Computed values

| compound | system | functional | remark | result |
|---|---|---|---|---|
| amorphous In-Ga-Zn oxide (In:Ga:Zn = 4:1:1) | In atom (with a share of the trapped electrons; neighbours O at 2.16, 2.18, 2.30 and 2.50 Å; nearest metal Ga at 2.78 Å; 3.07 Å from the defect) at an O vacancy holding one H (charge -1; as H on metal; the missing O was bonded to 3 In; nearest metals In at 2.0 Å, In at 2.1 Å, In at 2.3 Å, In at 3.1 Å and In at 3.3 Å) | LAK on r²SCAN geometries | such values missed their lab check, which had only other elements; a learned potential made the glass; metals trap two of the electrons, and in HSE06 such forms are almost never as stable as charge +1; includes a lasting rearrangement of the glass | ¹¹⁵In NMR quadrupolar coupling parameter C_Q -295 MHz; electric-field-gradient (EFG) asymmetry η 0.34 |
| amorphous In-Ga-Zn oxide (In:Ga:Zn = 2:1:3) | In atom (bonded to 4 O and 1 H; to 4 O without the defect; 1.96 Å from the defect) at interstitial H (charge -1; as H on metal; nearest metals In at 1.9 Å, In at 2.0 Å, In at 3.0 Å, Zn at 3.5 Å and Zn at 3.6 Å) | DFT (r2SCAN) | such values missed their lab check, which had only other elements; a learned potential made the glass; usually not the lowest form at this charge; includes a lasting rearrangement of the glass | ¹¹⁵In NMR quadrupolar coupling parameter C_Q -174 MHz; electric-field-gradient (EFG) asymmetry η 0.32 |
| amorphous In-Ga-Zn oxide (In:Ga:Zn = 1:2:1) | In atom (bonded to 4 O and 1 H; to 5 O without the defect; 2.00 Å from the defect) at an O vacancy holding one H (charge -1; as H on metal; the missing O was bonded to 1 In, 1 Ga and 1 Zn; nearest metals Ga at 1.6 Å, Zn at 1.7 Å, In at 2.5 Å, Zn at 3.2 Å and Ga at 3.2 Å) | LAK on r²SCAN geometries | such values missed their lab check, which had only other elements; a learned potential made the glass; metals trap two of the electrons, and in HSE06 such forms are almost never as stable as charge +1; the sign means little, as η is near 1 | ¹¹⁵In NMR quadrupolar coupling parameter C_Q -187 MHz |
| amorphous In-Zn oxide (In:Zn = 5:1) | In atom (bonded to 6 O; 2.88 Å from the defect) at interstitial H (charge +1; as a hydroxyl; nearest metals In at 2.6 Å, In at 2.8 Å, In at 2.9 Å, In at 2.9 Å and In at 3.1 Å) | HSE06 on r²SCAN geometries | such values missed their lab check, which had only other elements; a learned potential made the glass | ¹¹⁵In NMR quadrupolar coupling parameter C_Q 141 MHz |
| non-crystalline In–Ga–Zn oxide with [In]:[Ga]:[Zn] = 2:1:1 | In atom (with a share of the trapped electrons; neighbours O at 2.17, 2.18, 2.20, 2.37 and 2.37 Å; nearest metal In at 2.86 Å; 2.74 Å from the defect) at interstitial H (charge -1; as a hydroxyl; nearest metals Zn at 2.6 Å, Ga at 2.7 Å, In at 2.7 Å, In at 2.7 Å and Zn at 3.1 Å) | DFT (r2SCAN) | such values missed their lab check, which had only other elements; a learned potential made the glass; it may ionize in a larger cell; metals trap two of the electrons, and in HSE06 such forms are almost never as stable as charge +1 | ¹¹⁵In NMR quadrupolar coupling parameter C_Q 199 MHz; electric-field-gradient (EFG) asymmetry η 0.69 |
| amorphous In2O3 | In atom (bonded to 5 O at 2.07 to 2.28 Å), defect-free, quenched sample 6 | DFT (r2SCAN) | such values missed their lab check, which had only other elements; a learned potential made the glass | ¹¹⁵In NMR quadrupolar coupling parameter C_Q -191 MHz; electric-field-gradient (EFG) asymmetry η 0.44 |
| In-Ga-O in the amorphous phase (In:Ga at. ratio 2:1) | In atom (bonded to 5 O and 1 H; to 6 O without the defect; 1.84 Å from the defect) at an O vacancy holding one H (charge -1; as H on metal; the missing O was bonded to 2 In and 1 Ga; nearest metals Ga at 1.6 Å, In at 1.9 Å, In at 2.4 Å, In at 3.1 Å and Ga at 3.1 Å) | HSE06 on r²SCAN geometries | such values missed their lab check, which had only other elements; a learned potential made the glass; metals trap two of the electrons, and in HSE06 such forms are almost never as stable as charge +1 | ¹¹⁵In NMR quadrupolar coupling parameter C_Q 244 MHz |
| non-crystalline In–Ga–Zn oxide with [In]:[Ga]:[Zn] = 2:3:1 | In atom (bonded to 5 O; 3.22 Å from the defect) at interstitial H (charge +1; as a hydroxyl; nearest metals Ga at 2.3 Å, Zn at 2.5 Å, In at 2.6 Å, Ga at 3.0 Å and In at 3.2 Å) | LAK on r²SCAN geometries | such values missed their lab check, which had only other elements; a learned potential made the glass; the sign means little, as η is near 1 | ¹¹⁵In NMR quadrupolar coupling parameter C_Q -128 MHz |
| In-Zn-O in the amorphous phase (In:Zn at. ratio 1:1) | In atom (bonded to 5 O at 2.07 to 2.24 Å), pristine, quenched model 6 | DFT (r2SCAN) | such values missed their lab check, which had only other elements; a learned potential made the glass | ¹¹⁵In NMR quadrupolar coupling parameter C_Q -167 MHz; electric-field-gradient (EFG) asymmetry η 0.86 |
| non-crystalline In–Ga–Zn oxide with [In]:[Ga]:[Zn] = 2:1:2 | In atom (bonded to 6 O; 3.74 Å from the defect) at interstitial H (charge -1; as H on metal; nearest metals Zn at 1.7 Å, Zn at 1.7 Å, In at 3.2 Å, In at 3.2 Å and Zn at 3.5 Å) | LAK on r²SCAN geometries | such values missed their lab check, which had only other elements; a learned potential made the glass; usually not the lowest form at this charge | ¹¹⁵In NMR quadrupolar coupling parameter C_Q 281 MHz |
| non-crystalline In–Ga–Zn oxide with [In]:[Ga]:[Zn] = 5:1:3 | In atom (bonded to 6 O at 2.18 to 2.39 Å), pristine, quenched model 5 | HSE06 on r²SCAN geometries | such values missed their lab check, which had only other elements; a learned potential made the glass | ¹¹⁵In NMR quadrupolar coupling parameter C_Q 213 MHz |
| non-crystalline In–Ga–Zn oxide with [In]:[Ga]:[Zn] = 3:1:1 | In atom (bonded to 6 O; 2.56 Å from the defect) at interstitial H (charge +1; as a hydroxyl; nearest metals In at 2.4 Å, Zn at 2.6 Å, In at 2.6 Å, In at 2.9 Å and Ga at 3.0 Å) | DFT (r2SCAN) | such values missed their lab check, which had only other elements; a learned potential made the glass | ¹¹⁵In NMR quadrupolar coupling parameter C_Q 270 MHz; electric-field-gradient (EFG) asymmetry η 0.61 |